{"compound": "Mg4In14Sb17", "space_group": "Cm", "method": "DFT (r2SCAN)", "net magnetic moment μ [μ_B/atom]": 0.0}
{"compound": "(10-1)-oriented Mn2SiO5 surface", "space_group": "C2/c", "method": "DFT (r2SCAN)", "surface formation energy [J m⁻²]": 1.1}
{"compound": "Li2Y2Sn2Mo9O24", "space_group": "R3m", "method": "r2SCAN+rVV10", "calculated energy gap [eV]": 1.1}
{"compound": "BeP2", "space_group": "P4_2/ncm", "method": "the learned potential PET-MAD, at its own relaxed structure and not DFT's", "volume after relaxation with a machine learning potential [Å³/atom]": 16.53, "formation energy from a machine learning potential at its own optimized geometries [eV atom⁻¹]": -0.199, "energy relative to competing phases from a machine-learning potential at its own optimized geometries [meV per atom]": 201}
{"compound": "breithauptite (NiSb)", "space_group": "P6_3/mmc", "lab value": "formation enthalpy = -66 kJ/mol (hexagonal, 298 K)", "method": "DFT (r2SCAN)", "heat of formation [eV atom⁻¹]": -0.3}
{"compound": "Cs2Cu3SbF11", "space_group": "Cm", "method": "r2SCAN+U", "ρ_calc [g/cm³]": 4.59, "E_compound − E_competing phases [meV per atom]": 21}
{"compound": "Ge2WSe7", "space_group": "C2", "method": "r2SCAN+rVV10", "heat of formation [eV atom⁻¹]": -0.3}
{"compound": "Al2RuVO6", "space_group": "R3", "method": "r2SCAN+U", "largest atomic magnetic moment [μB]": 1.53, "saturation magnetization [T]": 0.13, "absolute spin polarisation at the Fermi level [%]": 100, "ferromagnetic stabilization energy relative to the lowest competing magnetic order [meV per magnetic atom]": 12}
{"compound": "Al2VO4", "space_group": "Cmcm", "method": "r2SCAN+U", "ρ_calc [g/cm³]": 4.18, "E_compound − E_competing phases [meV per atom]": 47}
{"compound": "CsClO4", "space_group": "P4/nmm", "lab value": "CsClO4 (phase not stated): density = 3.327 g/cm³ (277 K, orthorhombic)", "method": "DFT (r2SCAN)", "ρ_calc [g/cm³]": 3.48, "E_compound − E_competing phases [meV per atom]": 41, "cohesive energy per atom [eV atom⁻¹]": 2.95}
{"compound": "YSiB2O5N", "space_group": "P-1", "method": "DFT (r2SCAN)", "heat of formation [eV atom⁻¹]": -2.6}
{"compound": "LaSc3Si3", "space_group": "R3c", "method": "DFT (r2SCAN)", "net magnetic moment μ [μ_B/atom]": 0.0}
{"compound": "Al2HfN3", "space_group": "P3m1", "method": "DFT (r2SCAN)", "volume [Å³/atom]": 11}
{"compound": "Mg3SnO", "space_group": "Pm-3m", "method": "r2SCAN+rVV10", "incompressibility [GPa]": 81}
{"compound": "MnP-type FeS", "lab value": "FeS (troilite, P-62c): formation enthalpy = -102 kJ/mol (298 K)", "method": "r2SCAN+rVV10", "heat of formation [eV atom⁻¹]": -0.5}
{"compound": "Cu4ZnS3", "space_group": "C2", "method": "hybrid DFT (HSE06)", "calculated energy gap [eV]": 1.6}
{"compound": "K6Ag6BrF23", "space_group": "Cm", "method": "DFT (r2SCAN)", "heat of formation [eV atom⁻¹]": -1.9}
{"compound": "Y2Se3", "space_group": "P4_2/nmc", "method": "r2SCAN+rVV10", "calculated Eg (direct) [eV]": 0.97}
{"compound": "Fe7Ga4Al4", "space_group": "P-43m", "method": "DFT-PBEsol", "ρ_calc [g/cm³]": 7.09, "E_compound − E_competing phases [meV per atom]": 67, "DOS at the Fermi level [per eV per atom]": 0.92}
{"compound": "CuMn4SbTe3", "space_group": "Cm", "method": "r2SCAN+rVV10", "shear modulus μ [GPa]": 18, "Young's modulus of elasticity [GPa]": 45}
{"compound": "Cu2PdGeO5", "space_group": "P2/m", "method": "DFT (r2SCAN)", "volume [Å³/atom]": 11}
{"compound": "CoCuBe", "space_group": "P4/mmm", "method": "DFT-PBEsol", "heat of formation [eV atom⁻¹]": -0.1}
{"compound": "Zn2InN", "space_group": "P2_1/m", "method": "DFT (r2SCAN)", "heat of formation [eV atom⁻¹]": 0.0}
{"compound": "lautite (CuAsS)", "space_group": "Pnma", "method": "DFT (r2SCAN)", "net magnetic moment μ [μ_B/atom]": 0.0}